Calculated properties

Crystal, Symmetry, Functional, Incompressibility [GPa]
Y2Rh2PbSi, Imma, PET-OMat-S (machine-learned potential), 81